[WC] Ba2BiVN4 (P4mm) (remark: doubtful: it includes the strain energy of another functional's geometry): formation energy per atom = -0.45 eV/atom
[r2SCAN meta-GGA] Cu2SnIn (P-6m2, hexagonal) (remark: doubtful): configurational energy relative to the ordered P-3m1 structure containing 50% unlike pairs = -7.000 meV atom⁻¹
[SCAN] BaBi (P63/mmc) (remark: doubtful: it includes the strain energy of another functional's geometry): formation energy per atom = -1.01 eV/atom
[HSE06 hybrid DFT] MnCd3Te4 (R3m, rhombohedral), (10-10)-layered antiferromagnetic order (remark: doubtful: it includes the strain energy of another functional's geometry): E − EFM (FM-initialized reference) = -14.90 meV per Mn atom
[DFT (PBEsol)] Ga2AlIn3P3Sb3 (P31m, trigonal): second-order elastic constant C44 = 23.64 GPa, νH = 0.280, Vickers hardness predicted by an empirical model = 4.537 GPa, polycrystalline P-wave velocity = 4.452 km s⁻¹, transverse sound velocity vt of the polycrystalline aggregate = 2.460 km s⁻¹, Debye temperature ΘD from the average sound velocity = 272.0 K
[r2SCAN meta-GGA] VNb3O10 (P1, triclinic), -0.8% biaxial strain parallel to (001): strain energy per atom = 1.311 meV atom⁻¹, mean in-plane stress σ∥ (positive = tensile) = -1.888 GPa
[rVV10] ordered Ga0.875Al0.125Se (P3m1, trigonal): second-order elastic constant C33 = 38.49 GPa, second-order elastic constant C44 = 8.39 GPa, νH = 0.265, mh* (harmonic average over directions) = 0.147 mₑ
[DFT (PBEsol)] NaScTa2O6 (Fm-3m): formation energy per atom = -2.57 eV/atom
[r2SCAN meta-GGA] BiKSTe (P2_1/m, monoclinic): configurational energy relative to the ordered R3m structure containing 33% unlike pairs = 8.295 meV atom⁻¹
[PBEsol+DMFT] Pd3CoHf2Ge3 (Amm2, orthorhombic): maximum long-time d-shell magnetic moment in the paramagnetic phase = 0.258 Bohr magnetons, maximum instantaneous local moment of a d shell = 1.435 Bohr magnetons, effective mass enhancement = 1.140
[PET-OMat-S (machine-learned potential)] Pd5Lu2B4 (Fmmm, orthorhombic): average volume per atom = 13.6 Å³ per atom
[r2SCAN meta-GGA] Au3AsSe3 (R3c, rhombohedral): calculated density = 8.819 g/cm³, mean nearest-neighbor separation = 2.440 Å, lattice parameter a = 11.30 Å, lattice constant c = 9.216 Å, mean bond length between the Au site and its 3 nearest neighbours = 2.757 Å